the reaction AlI3* → AlI2* + I* on Al/Rh-terminated RhAl(110); RPBE//rev-vdW-DF2 (remark: this method puts whole depositions too far uphill; a pose with a barely broken bond is lower); reaction energy E_rxn, non-interacting separate adsorbates -0.51 eV
amorphous Al2O3/amorphous SiO2 heterostructure, O atom (bonded to 2 Al at 1.74 to 1.75 Å with an angle of 107°; 3.7 Å from the defect's centre; 5.4 Å into the amorphous Al2O3 from the interface) at interstitial H (charge -1; 5.4 Å into the amorphous Al2O3 from the interface) in a stack; HSE06 ΔSCF (remark: atoms' shifts narrowly missed their lab check; one small model of the interface; includes a wider rearrangement of the stack; atoms move off their sites); O 1s core-electron binding energy shift (ΔCEBE), zeroed at the interior average of the amorphous Al2O3 film without the defect -1.32 eV
amorphous HfO2 on amorphous In3GaZn2O8, mean line of the regular O atoms inside the amorphous HfO2 in a stack; PBEsol on HSE06 geometries (remark: one small model of the interface); σ(ΔE_B) over atoms for O 1s (initial state) 0.28 eV
gas-phase ion-pair formation e⁻ + Zr(NH2)(NMe2)2 → Zr(NH2)(NMe2)⁺ + NMe2⁻ + e⁻; PBE0-D3(BJ)//ωB97X-D3(BJ) (remark: not checked against measurements); minimum energy thermochemically required for the reaction at 0 K 9.12 eV
amorphous HfO2 surface at a coverage of 6.7 OH per nm², C atom (bonded to 3 H and C) of intact adsorbed EtOH, coverage 0.84 × 10¹⁴ cm⁻²; PBEsol ΔSCF on r2SCAN+rVV10 geometries (remark: not checked against measurements; one small patch, and a learned potential made the glass); core-level C 1s binding-energy shift (relative to C bonded to 3 H and C in gaseous EtOH) -1.13 eV
zircon (ZrSiO4), lanthanum atom occupying a zirconium lattice site, minimum-energy configuration at every charge state; HSE (remark: not checked against measurements); (+1/0) donor level above the valence band 0.14 eV; pressure coefficient of the (+1/0) transition level relative to the valence band maximum -3 meV/GPa; ∂(E_CBM − ε(+1/0))/∂P 31 meV/GPa
gas-phase dissociative ionization e⁻ + AsH2(SiMe3) → AsH2⁺ + SiMe3 + 2 e⁻; ωB97M-V//ωB97X-D3(BJ) (remark: not checked against measurements); minimum energy thermochemically required for the reaction at 0 K 12.30 eV
Ru on Pd(100) in pseudomorphic registry; r2SCAN+rVV10 (remark: this method missed its lab check on wetting; the slab's magnetism may be an artefact); ΔE per atom for adding monolayer 1 from unstrained bulk metal (< 0 for wetting) 1.08 eV; formation energy per atom of monolayer 2 relative to the unstrained bulk metal -0.13 eV; formation energy per atom of monolayer 3 relative to the unstrained bulk metal 0.37 eV; surface energy change Δγ at 1 ML, with the film metal referenced to its bulk 2.29 J m-2; −E_ads per atom for the first monolayer, relative to free atoms (positive = bound) 5.59 eV
amorphous In-Zn oxide (In:Zn = 1:3), O atom (neighbours In at 2.16 Å (which has 6 O), In at 2.16 Å (6 O), In at 2.18 Å (5 O), In at 2.32 Å (6 O)), defect-free, quenched sample 1, 1 eV broadening, energy scale calibrated to ZnO's measured peak; LAK with a full core hole on r2SCAN geometries (remark: such values missed their lab check; a learned potential made the glass); leading-edge position of the O K-edge XAS at σ_abs = 0.25 Mb 531.59 eV; O K-edge XAS centroid (528–548 eV) 538.24 eV; E_peak (O K-edge XAS, peak 1 of 3) 534.2 eV; O K-edge NEXAFS peak energy (2nd peak out of 3) 537.5 eV; O K-edge absorption peak energy (3rd of 3 peaks) 545.1 eV
OH-terminated amorphous InGaZnO4 (6.9 OH/nm²), reaction O-H* + O-SiMe2(NMe2)* → (O)2SiMe2* + HNMe2 (later ligand exchange; following O-H* + SiMe2(NMe2)2 → O-SiMe2(NMe2)* + HNMe2; the grafted Si is bonded to one O of the surface), 1.16 nm² surface cell; RPBE//r2SCAN+rVV10 (remark: r2SCAN+rVV10 missed its lab check on barriers; a higher saddle may lie on the way; may be largely strain; one patch of a glass that a learned potential made; other bonds change too; the saddle covers only part of the step); E_b,rev referenced to the adsorbed products 0.34 eV; effective energy barrier including the desorption step (largest climb from any state to any later state) 1.48 eV
gaseous Si(NMe2)2(OEt), name: bis(dimethylamido)(ethoxo)silicon; ωB97M-V//ωB97X-D3(BJ); weight of Si-centered 3p orbitals in the relaxed anion's excess-electron orbital 39 %; weight of Si-centered 3s orbitals in the relaxed anion's excess-electron orbital 22 %; weight of N-centered 2p orbitals in the relaxed anion's excess-electron orbital 21 %; weight of H-centered 1s orbitals in the relaxed anion's excess-electron orbital 5 %; weight of O-centered 2p orbitals in the relaxed anion's excess-electron orbital 5 %; excess-electron orbital RMS radius (optimised anion) 2.0 angstrom
oxygen vacancy (V_O) in amorphous indium gallium zinc oxide with In:Ga:Zn = 4:2:3, 168-atom cell, configuration 1; DD-PBE0 + transition-state theory with r2SCAN prefactors (remark: a learned potential made the glass; not checked against measurements); activation energy of the defect diffusion coefficient, charge +2, 100–400 °C 1.64 eV; lg(D_0 / cm² s⁻¹), charge state +2, Arrhenius fit over 100–400 °C 0.0
Ta (P42/mnm), Ru migration by the interstitial mechanism; r²SCAN; magnetic moment of the ruthenium atom in the minimum-energy configuration 0.0 μ_B; defect-induced volume change upon relaxation, lowest-energy state 17.6 Å³; closest Ru-Ta contact in the lowest-energy structure 2.40 angstrom
reaction Cu(acac)2* → Cu(CH3C(O)CHC(CH2)O)(acac)* + H* on Al-terminated θ-CuAl2(001) precovered with 5.5 CH3 per nm², 1.83 nm² cell, acac: acetylacetonate; harmonic transition-state theory on rev-vdW-DF2 (remark: this method missed its lab check on clean surfaces' barriers; a bond is so stretched that an adsorbate may be little more than its pieces; the layer rearranges into a higher form than its reference, and a lower one may exist; the surface itself rearranges; may be too fast, as any rise to the separated fragments isn't counted); 200 °C forward rate constant, log10(k/s⁻¹) 3.8; 300 °C forward rate constant, log10(k/s⁻¹) 5.4; 400 °C forward rate constant, log10(k/s⁻¹) 6.5
beta-Si3N4 (P63/m), interstitial Pt, charge +1, spin 1/2, about Ci symmetry, nucleus: Pt with 6 N at 2.40 to 2.67 Å, part of the defect and with the most spin; PBEsol on HSE06 geometries (remark: transition-metal guests' couplings missed their lab check; the orbital term is left out, and may be large); b(¹⁹⁵Pt) (A_∥ = a_iso + 2b) -266 MHz
C (Fd-3m), in tension along [100], other stresses relaxed; r²SCAN (remark: on a k-mesh that may miss the band edges); theoretical energy gap E_g at tensile strain ε = 0% 4.36 eV; theoretical energy gap E_g at tensile strain ε = 1% 4.20 eV; theoretical energy gap E_g at tensile strain ε = 2.5% 3.96 eV; theoretical energy gap E_g at tensile strain ε = 5% 3.58 eV; theoretical energy gap E_g at tensile strain ε = 7.5% 3.23 eV; theoretical energy gap E_g at tensile strain ε = 10% 2.90 eV
amorphous InGaZnO_x (In/Ga/Zn molar ratio 5/1/3), O atom (bonded to 4 In at 2.16 to 2.24 Å), pristine, quenched model 3; LAK on r2SCAN geometries (remark: such values missed their lab check; a learned potential made the glass); ¹⁷O C_Q 2.17 MHz
single-layer SnS sheet with the SnS-type lattice, -4% biaxial strain, nonpolar reference structure in the polar cell; r²SCAN (remark: not checked against measurements); ΔE vs. the polar structure 107.03 meV per 4-atom cell
gas-phase dissociative electron attachment e⁻ + TeMe → Te + CH3⁻; r2SCAN-D4//ωB97X-D3(BJ) (remark: not checked against measurements); minimum energy thermochemically required for the reaction at 0 K 2.27 eV
otherwise H-passivated Si(001)-(2×1) surface, band of the rock of NH2 bonded to Ge (one mode per cell) at the reacting site after the step NH3(g) → NH2* + H* (at the two atoms of one dimer (bare Ge and bare Ge)), cell area 2.4 nm²; rev-vdW-DF2 (remark: not checked against measurements; the product may have lower forms); IR intensity per cell from the dynamic dipole normal to the surface 0.0 km/mol
α-quartz SiO2(0001) with 9.7 geminal silanols per nm², etch step (*O)2Si(OH)2 + HF(g) + HF(g) → (*O)2SiF(OH) + HF(g) + H2O(g) (HF replacing OH, with a second HF as the proton's relay), 1.44 nm² cell; r2SCAN+rVV10; zero-point vibrational energy correction to the barrier from the adsorbed state -0.02 eV; zero-point energy correction to the transition-state energy, relative to the separated reactants 0.13 eV; ZPVE correction to the pre-reaction co-adsorption energy of both molecules 0.14 eV; ZPE correction to the reaction energy (separated reactants → separated products) 0.00 eV
the reaction Ti(CH3NCH2)(N(CH3)2)3* → Ti(N(CH3)2)3* + CH3NCH2* on Si-terminated C49-TiSi2(021) (axes a < c < b); RPBE//rev-vdW-DF2 (remark: the saddle has no imaginary mode on a rigid slab; the barrier may be too low, as DFT didn't follow the whole path); activation barrier relative to the adsorbed reactant 1.37 eV
bare W(110) surface, tetrakis(ethylmethylamido)hafnium adsorbed on a full inhibitor layer of (dimethylamino)trimethylsilane (bound by SiMe3(NMe2) → SiC5H14N* + ½ H2; 2.0 per nm²), 1.48 nm² supercell; rev-vdW-DF2//r2SCAN+rVV10 (remark: not checked against measurements; its electronic state is in doubt); molecular adsorption energy (negative if bound) -0.68 eV
(Al, Nb):Hf0.5Zr0.5O2, antipolar orthorhombic Pbca, Al/(all cations) = 12.5%, Nb/(all cations) = 12.5%, σ = 0, single SQS configuration, Hf12Zr12Al4Nb4O64; HSE06 on r2SCAN+rVV10 geometries (remark: not checked against measurements); theoretical band-gap energy (counting any defect levels) 4.37 eV
rhombohedral aluminum fluoride, tungsten atom occupying an aluminum lattice site, growth conditions chosen to minimise the dopant's formation energy, chemical potentials of 0 eV (W) and -5.36 eV (Al) referenced to the elements; r2SCAN with HSE06 band edges (remark: not checked against measurements); formation energy E_f of the defect with charge +1 for a Fermi level at the top of the valence band -3.73 eV; formation energy E_f of the defect with charge 0 for a Fermi level at the top of the valence band 1.78 eV; formation energy E_f of the defect with charge -1 for a Fermi level at the top of the valence band 11.53 eV; E_form (E_F at midgap) 1.53 eV
surface reaction cyclo[C(CH2CH3)CH2CH2CH2CH2CH2](ads) → cyclo[C(CH2CH3)CH2CH2CH2CH2CH](ads) + H(ads) on Ru(10-11); rev-vdW-DF2; C–H distance in the transition state, breaking bond 1.39 angstrom; imaginary frequency of the transition state (magnitude, rigid slab) 497 1/cm; net charge on the adsorbate at the saddle point (Bader partitioning) -0.12 e; ZPE correction to the forward barrier -0.11 eV
slab of AlN(0001) with H2O on one quarter of the topmost Al atoms and OH on all the others, etch step *Al + *OH + HF(g) + H2O(g) → *Al-F + H2O(g) + H2O(g) (HF turning OH into H2O, with H2O as the proton's relay), 1.00 nm² surface cell; r2SCAN+rVV10 (remark: not checked against measurements; other bonds change too; the polar slab has an unscreened field; the surface is metastable, as it has a lower form); E(separated products) − E(separated reactants) -0.42 eV; energy change on forming the adsorbed products from the separated reactants -1.84 eV; energy cost of releasing both volatile products from the surface into the gas phase 1.42 eV
N impurity in a Σ3 [1-10](112) symmetric tilt boundary of FCC Cu, number of solute atoms per unit GB area = 1.6 nm⁻²; r²SCAN (remark: this method missed its lab check); segregation energy at the most stable site, relative to the most stable site in bulk Cu (negative = bound) -0.39 eV
indium phosphide, antimony atom occupying an indium lattice site, N_defect = 1e20 cm^-3, charge state +2, free-carrier scattering omitted; r2SCAN + T-matrix and Boltzmann transport (remark: this method missed its lab check on dopants that give free carriers; the defect's scattering is probably a little low); mean defect scattering rate of 0.5 THz phonons 0.0070 ns⁻¹; mean defect scattering rate of 1 THz phonons 0.13 ns⁻¹; mean defect scattering rate of 1.5 THz phonons 3.8 ns⁻¹; mean defect scattering rate of 2 THz phonons 42 ns⁻¹; mean defect scattering rate of 3 THz phonons 40 ns⁻¹
first transition state in the aqueous cleavage of the Si-O bond of Si(NHSiH3)2(OH)-OSiH3 (a cluster model of silicon oxynitride) by F⁻, 3 further explicit waters, etchant at 1 mol/L, associative path; at this point: Si-F forms; ωB97M-V/SMD//B3LYP-D4; Wiberg bond order between the central Si and the leaving O 0.65; IAO partial charge of the central Si 1.82 e; IAO atomic charge on the departing O atom -1.02 e; Wiberg index of the developing Si···F bond 0.13
initially bare Si0.5Ge0.5(100), with buckled dimers (p(2×2)), after adsorbing 4.9 F per nm², removal of one surface atom as SiF4(g), 1.23 nm² surface cell; rev-vdW-DF2//r2SCAN+rVV10 (remark: not checked against measurements; a rebuilt layer, which a real surface needn't reach; an upper bound; one random arrangement of the alloy); removal energy at the easiest site found, with any ligands taken from the surface 1.70 eV
unsupported (001) nanosheet comprising 12 cationic layers of orthorhombic Pca21-ZrO2, polarized along c, with OH⁻ and H⁺ bound to the positive and negative surfaces respectively, each at a coverage of 1 per 27 Å²; one-shot HSE06 on r2SCAN+rVV10 orbitals and geometries (remark: not checked against measurements; rough, as the bare film leaves this phase); ΔE per surface charge pair added by H2O uptake, vs. the bare slab (negative if favorable) -0.826 eV